Calculated properties

As substituting for one Mo atom at a depth of 3.0 Å in Mo(100)
functional: BEEF-vdW on rescaled rev-vdW-DF2 geometries
remark: the same calculation in rev-vdW-DF2 missed its lab check on pure metals
formation energy of substitutional As at the Mo site relative to AsH3(g) − 3/2 H2(g) and Mo(s): -0.43 eV
energy change on moving the impurity to this site from an equivalent site 4.6 Å below the surface: -0.51 eV

SiOCH, modeled as methylated amorphous SiO2 with 2.8 Si-CH3 and 1.4 OH per nm², reaction O-[C3H9Si]* + AlCl3 → O-AlCl2* + [C3H9Si]Cl at a full inhibitor layer of (dimethylamino)trimethylsilane (bound by SiMe3(NMe2) + H* → SiC3H9* + C2H7N; 0.7 per nm²), 1.45 nm² cell, gas at 10 Pa
functional: transition-state theory on ωB97M-V//r2SCAN+rVV10
remark: not checked against measurements; one patch of a glass that a learned potential made; the slab may have a lower form; with estimated vibrations
Arrhenius parameter Ea for the rate constant from the adsorbed state at 250 °C: 1.35 eV
lg(k/s⁻¹) for the reaction starting from the adsorbed state, 250 °C: 0.1
log10 of the back-reaction rate constant in s⁻¹ at 250 °C: 2.1
Arrhenius desorption energy E_des of the gaseous product, T = 250 °C: 1.04 eV
log10 of the desorption rate constant of the gaseous product in s⁻¹ at 250 °C: 9.3
log10 of the probability of reaction per gas-surface collision at 250 °C: -6.4

alpha-silicon nitride [P31c, No. 159], substitutional Sr impurity at the Si site, on the 6c site with 4 N neighbours at a mean 1.74 Å
functional: r2SCAN with HSE06 band edges + a polaron self-interaction correction
remark: a charge may not be stable; the host's gap may be too narrow
double acceptor level (2-/-) above Ev: 3.17 eV
double acceptor level (2-/-) below Ec: 2.96 eV

gas-phase negative ion formation via e⁻ + HfCl3(NC4H8) → HfCl2(NC4H8) + Cl⁻, ligand: pyrrolidino
functional: PBE0-D3(BJ)//ωB97X-D3(BJ)
remark: not checked against measurements
0 K thermochemical threshold energy: 1.74 eV

Al (aluminum) [Fm-3m, No. 225], in tension along [211], other stresses relaxed
functional: r²SCAN
remark: past the first instability in r2SCAN
volume strain εV in tension at ε = 15%: 7.6 %
volume strain εV in tension at ε = 17.5%: 8.8 %
volume strain εV in tension at ε = 20%: 9.9 %
volume strain εV in tension at ε = 22.5%: 11.0 %

the gas-phase ion-pair formation e⁻ + Ga(CF3) → Ga⁺ + CF3⁻ + e⁻
functional: CCSD(T)//ωB97X-D3(BJ)
remark: not checked against measurements
0 K thermochemical threshold energy: 7.01 eV

conversion of surface-bound SiI2N(C(CH3)(NCH(CH3)2))(CH(CH3)2) to surface-bound SiIN(C(CH3)(NCH(CH3)2))(CH(CH3)2) plus one iodine adatom on the cobalt/silicon-terminated (100) face of CoSi
functional: optB88-vdW//rev-vdW-DF2
remark: the same calculation in rev-vdW-DF2 missed its lab check; close to its periodic image, so may depend on the cell's size; no saddle, as the path falls straight to the products
E_max(proposed path) − E(adsorbed reactant): 0.15 eV

nitrogen-on-oxygen substitutional defect in amorphous indium-gallium-zinc oxide (In:Ga:Zn molar ratio of 1:2:1), at an O site originally bonded to Zn at 1.87 Å, Zn at 1.91 Å, In at 1.99 Å, Fermi level at the conduction band minimum, against ½N2 and ½O2
functional: HISS
remark: a learned potential made the glass; not checked against measurements, and a related check on crystals missed; one site in one model
defect formation energy E^f[X^q] for q = -1: 3.37 eV

Cu2O(100) model of the Cu native oxide, with 5.6 bridging OH sites per nm², tricarbonyl(cycloheptatriene)molybdenum adsorbed, 1.43 nm² cell
functional: r2SCAN+rVV10
remark: not checked against measurements
E_ads of the molecule (negative = bound): -0.97 eV

perovskite-type SrHfO3, (001) film at 0% biaxial strain, space group Pnma, pseudocubic axes a ≤ b
functional: PBEsol on r2SCAN+rVV10 geometries
remark: not checked against measurements
mean O Born charge Z* parallel to a: -2.75 e
average Born effective charge of O along the b axis: -2.73 e
mean O Born charge Z* parallel to the c axis: -2.75 e

SiCl2 adsorbate on the Co/Si-terminated CoSi2(110) facet
functional: rev-vdW-DF2
remark: this method missed its lab check
adsorption energy E_ads (negative = bound): -2.17 eV
formation energy relative to HCl(g), SiH4(g) and H2(g): -2.37 eV

aqueous conversion of [Ca(C6H4O2)(H2O)6] (capped octahedral, singlet, ligand bound by 1 phenolic O) to [Ca(C6H4O2)(H2O)7] (square antiprismatic, singlet, ligand bound by 1 phenolic O), balanced by liquid water; ligand, in any protonation state: catecholate
functional: r2SCAN-D4/SMD//B3LYP-D4 with no outer waters
remark: not checked against measurements
Gibbs energy change under standard-state conditions at 25 °C: 2.2 kJ mol⁻¹

amorphous multicomponent oxide with In, Ga and Zn cations in a mole ratio of 4:2:3, O atom (neighbours Ga at 1.81 Å (which has 4 O), Ga at 1.85 Å (4 O), Zn at 2.13 Å (4 O), In at 2.35 Å (6 O); 3.1 Å from the defect) at an O vacancy (charge +2; the missing O was bonded to 1 In, 1 Ga and 2 Zn; nearest metals Zn at 2.3 Å, Zn at 2.3 Å, Ga at 2.9 Å, Ga at 3.2 Å and In at 3.7 Å)
functional: HSE06 ΔSCF on r2SCAN geometries
remark: not checked against measurements; a learned potential made the glass; includes a lasting rearrangement of the glass; without the cell's charged background, about 0.2 eV higher per unit of positive charge
O 1s BE shift vs. mean O BE of the defect-free film: 1.31 eV

wurtzite BeO with Zn on 8.33% of the cation sites, stress-free, one quasi-random Be44Zn4O48 cell, single domain
functional: PBEsol
remark: not checked against measurements
33 component of the piezoelectric stress tensor e: 0.47 C m⁻²
31 component of the piezoelectric stress tensor e: -0.27 C m⁻²
15 component of the piezoelectric stress tensor e: -0.11 C m⁻²
clamped-film piezoelectric coefficient e31,f: -0.37 C m⁻²

gaseous LaCl2(SMe)⁻, doublet, anion of: dichloro(methanethiolato)lanthanum
functional: ωB97X-D3(BJ)
La(center)–Cl(ligand) distance: 2.677 Å
La-S internuclear distance: 2.718 Å
Cl–La–Cl angle: 117 degrees
smallest chlorine–lanthanum–sulfur angle: 111 degrees
maximum Cl-La-S angle: 115 degrees

monoclinic HfO2 [P21/c], interstitial Si
functional: HSE06
shortest Si–O bond length, q = +4: 1.70 Å
shortest Si–O bond length, q = +2: 1.67 Å
shortest Si–O bond length, q = 0: 1.79 Å

CH2NH_ads → CHNH_ads + H_ads on silicon-terminated TaSi2(10-12)
functional: harmonic transition-state theory on r2SCAN+rVV10//rev-vdW-DF2
remark: the same calculation in rev-vdW-DF2 missed its lab check on barriers
log10 of the site-normalized backward rate constant in s⁻¹ at unit coverages, 300 °C: 6.3
log₁₀ of the surface reaction probability per collision from the gas phase at 300 °C: 0.0

the reaction SiCl2I* → SiClI* + Cl* on Si-terminated TiSi(210) (axes b < c < a)
functional: harmonic transition-state theory on rev-vdW-DF2
remark: this method missed its lab check on barriers
log10 k_fwd (s⁻¹) at 200 °C: 11.3
log10 k_fwd (s⁻¹) at 300 °C: 11.6
log10 k_fwd (s⁻¹) at 400 °C: 11.7
log10 of the site-normalized backward rate constant in s⁻¹ at unit coverages, 300 °C: 9.6

two-atom system of uncharged Li and Fe in free space, lowest electronic state found, relative to the separate atoms
functional: scalar-relativistic Hartree-Fock
remark: not checked against measurements
interaction energy ΔE_int at 1.3 Å: 6.927 eV
interaction energy ΔE_int at 1.4 Å: 5.578 eV
interaction energy ΔE_int at 1.5 Å: 4.472 eV
interaction energy ΔE_int at 1.6 Å: 3.582 eV
interaction energy ΔE_int at 1.8 Å: 2.299 eV
interaction energy ΔE_int at 2 Å: 1.480 eV

α-Al2O3 (surface orientation (0001), no adsorbates), ordered monolayer of C6H6O (R-OH → RO* + H*, R = phenyl, H* on a surface anion), 3.41 molecules per nm², 2 per cell
functional: rev-vdW-DF2
remark: this kind of calculation missed its lab check; such changes were mostly too negative
work function shift relative to the uncoated surface, from the vacuum potential step in the absence of band bending: 0.09 eV

two-atom system of uncharged Mn and Xe in free space, lowest electronic state found, relative to the separate atoms
functional: scalar-relativistic LDA
remark: not checked against measurements
interaction energy ΔE_int at 1.3 Å: 48.11 eV
interaction energy ΔE_int at 1.4 Å: 32.16 eV
interaction energy ΔE_int at 1.5 Å: 21.62 eV
interaction energy ΔE_int at 1.6 Å: 14.52 eV
interaction energy ΔE_int at 1.8 Å: 6.685 eV
interaction energy ΔE_int at 2 Å: 3.160 eV

gas-phase dissociative ionization e⁻ + SiCl2(OiPr) → SiCl2 + OiPr⁺ (rearranged) + 2 e⁻
functional: r2SCAN-D4//ωB97X-D3(BJ)
remark: not checked against measurements
0 K thermochemical threshold energy: 8.90 eV

the reaction B2* → 2 B* on Ir(211)
functional: RPBE//rev-vdW-DF2
remark: not checked against measurements
energy change of the surface reaction, each species adsorbed on its own: -1.21 eV

Ti2N (dititanium nitride) [P4_2/mnm, No. 136], Au in an interstitial position
functional: optB86b-vdW on r2SCAN geometries
remark: not checked against measurements
impurity formation energy of Au with μ_Au = E_bulk(Au): 4.60 eV

zinc blende GaN doped with 41.7% Gd on the cation sites, stress-free, one quasi-random Ga28Gd20N48 cell
functional: r2SCAN+rVV10
effective coordination number of gallium: 4.0
average bond length of Ga: 1.980 Å
effective coordination number of gadolinium: 4.0
average bond length of Gd: 2.266 Å
effective coordination number of nitrogen: 3.5
average bond length of N: 2.047 Å

α-aluminum fluoride [R-3c, No. 167], W in an interstitial position
functional: r2SCAN with HSE06 band edges
remark: a lower state may be missing; an unsure finite-size correction
ZPL energy for electron capture by the +3 charge state: 6.54 eV
E_rel (e⁻ capture at q = +3): 3.13 eV
⟨ħω⟩ (e⁻ capture, initial q = +3): 44 meV
lower bound to the Huang-Rhys S factor for electron capture at a centre in charge state +3: 72.0
configuration-coordinate crossing-point barrier for electron capture by the +3 charge state: 0.93 eV
spectral width of the emission at room temperature (e⁻ capture, initial q = +3): 1.05 eV

two-atom system of uncharged Cl and Rh in free space, lowest electronic state found
functional: scalar-relativistic r2SCAN
highest occupied molecular orbital energy at a separation of 1.2 Å: -5.20 eV
highest occupied molecular orbital energy at a separation of 1.3 Å: -5.34 eV
highest occupied molecular orbital energy at a separation of 1.4 Å: -5.38 eV
highest occupied molecular orbital energy at a separation of 1.5 Å: -5.36 eV
highest occupied molecular orbital energy at a separation of 1.6 Å: -5.32 eV
highest occupied molecular orbital energy at a separation of 1.8 Å: -5.29 eV

the aqueous conversion of [Ge(H2PO4)2(OH)2(H2O)] (trigonal bipyramidal, singlet, ligand bound by 2 phosphoryl O, protonated at phosphoryl O ×4) to [Ge(H2PO4)(H3PO4)(OH)3] (trigonal bipyramidal, singlet, ligand bound by 2 phosphoryl O, protonated at phosphoryl O ×5), balanced by liquid water; ligand, in any protonation state: phosphate
functional: LC-ωPBE-D3(BJ)/SMD//B3LYP-D4 with no outer waters
remark: not checked against measurements
Gibbs energy change under standard-state conditions at 25 °C: 1.3 kJ mol⁻¹

H-terminated Si(001)-(2×1) with rebonded SB steps, reaction GeH4(g) + H* → GeH3* + H2(g) (exchange with a surface group; the molecule's Ge atom gives one of its own H atoms to the leaving group, and takes the surface's) at a surface Si atom that is rebonded to a step, 4.73 nm² cell
functional: transition-state theory on RPBE//r2SCAN+rVV10
remark: not checked against measurements
log10 of the number of barrier crossings per second per free site from the gas at 1 Torr, 400 °C: -11.0
log10 of the number of barrier crossings per second per free site from the gas at 1 Torr, 600 °C: -7.2
log10 of the number of barrier crossings per second per free site from the gas at 1 Torr, 800 °C: -4.8
log10 of the number of barrier crossings per second per free site from the gas at 1 Torr, 1000 °C: -3.1

two-atom system of uncharged Mg and Ni in free space, lowest electronic state found, relative to the separate atoms
functional: scalar-relativistic CCSD(T)
remark: not checked against measurements
interaction energy ΔE_int at 1 Å: 51.60 eV
interaction energy ΔE_int at 1.1 Å: 31.83 eV
interaction energy ΔE_int at 1.3 Å: 12.63 eV
interaction energy ΔE_int at 1.4 Å: 8.121 eV
interaction energy ΔE_int at 1.5 Å: 5.217 eV
interaction energy ΔE_int at 1.6 Å: 3.294 eV

gaseous RhCp(CO)(OH2)⁺, doublet, cation of: aqua(carbonyl)(cyclopentadienyl)rhodium
functional: ωB97X-D3(BJ)
center-to-ligand d_min(Rh–C): 1.942 Å
longest Rh(center)–C(ligand) distance: 2.248 Å
Rh(center)–O(ligand) distance: 2.154 Å
C–Rh–Cp bond angle: 128 degrees
C–Rh–O interatomic angle: 97 degrees
Cg–Rh–O angle (Cg = Cp ring centroid): 135 degrees

amorphous InGaZnO4, H atom (neighbours Zn at 1.61 Å (which has 4 O), In at 1.98 Å (4 O); nearest O at 2.42 and 2.44 Å) with the most spin in its sphere at interstitial H (charge 0; as H on metal; nearest metals Zn at 1.6 Å, In at 2.0 Å, Zn at 2.5 Å, Zn at 2.7 Å and Ga at 3.0 Å)
functional: HSE06 on r2SCAN geometries
remark: a learned potential made the glass; the structure isn't a minimum in HSE06; this form is never the stable one in HSE06
¹H isotropic hyperfine parameter a: 645 MHz
smallest-magnitude principal value of the ¹H hyperfine tensor: 644 MHz
A_mid(¹H) (hyperfine principal value of intermediate magnitude): 644 MHz
strongest principal hyperfine coupling to the hydrogen-1 nucleus: 648 MHz